Computed values

At the HSE06 level, a Zr–O defect pair (Zr_La–O_i) in hexagonal La2O3 (P-3m1) (charge 0, spin 1/2, about Cs symmetry, nucleus: La with 7 O at 2.33 to 2.91 Å, 5.29 Å from the atom with the most spin) (remark: this charge is never the stable one; the isotropic part lacks core polarization) shows a principal ¹³⁹La hyperfine value (smallest in size) of -4.86 MHz, a principal ¹³⁹La hyperfine value (middle in size) of -6.05 MHz and a principal ¹³⁹La hyperfine value (largest in size) of -6.24 MHz.